Computed values

| Compound | Symmetry | Method | Static d for like polarisations in the best direction [pm/V] | Powder's static d [pm/V] |
|---|---|---|---|---|
| BaHgSnS4 | Ama2 | r²SCAN, static, by perturbation theory | 12.15 | 8.35 |
| NaNb3O12Sr4 | R-3, No. 148 | the static χ⁽²⁾, static, by perturbation theory | 0.00 | 0.00 |